Simulation summary

formula	system	theory	remark	result
bare (111)-oriented iridium surface	Pt atom (in C9H15Pt; bonded to 8 C) of the adsorbed product of the step Pt(MeCp)Me3 → C9H15Pt* + H* (Pt(MeCp)Me3 dissociates at a C-H bond of the ring's methyl), coverage 0.98 per nm²	RPBE ΔSCF on r2SCAN+rVV10 geometries	its lab check passed, but had no case like this; its calibration, in a metal, may not carry over; the product may have lower forms; a charge-transfer final state, so the main line may lie higher; less sure for a transition metal in a compound	Fermi-referenced Pt 4f7/2 XPS binding energy calibrated to a single measured peak 73.10 eV
bare (111)-oriented platinum surface	surface Pt atom (bonded to 9 Pt, and to 2 C of the adsorbate; 0.2 Å above the adsorbate-free surface's top heavy atom; one of 2 alike) beside the adsorbed product of the step RuCp2 → Ru(C5H5)* + C5H5*, coverage 0.94 per nm²	PBEsol ΔSCF on r2SCAN+rVV10 geometries	its lab check passed, but had no case like this; the program warned about the relaxation's electronic state; the product may have lower forms	Fermi-referenced Pt 4f7/2 XPS binding energy calibrated to a single measured peak 71.57 eV; E_B(Pt 4f7/2) − E_B(substrate Pt 4f7/2) 0.51 eV
bare (0001)-oriented ruthenium surface	Pt atom (bonded to 6 C, and to Ru of the surface) of intact adsorbed Pt(MeCp)Me3, coverage 0.99 per nm²	RPBE ΔSCF on r2SCAN+rVV10 geometries	its lab check passed, but had no case like this; partly dissociated, with a bond stretched by over 18%; its calibration, in a metal, may not carry over; at best metastable, as a reacted form is lower; less sure for a transition metal in a compound	Fermi-referenced Pt 4f7/2 XPS binding energy calibrated to a single measured peak 72.87 eV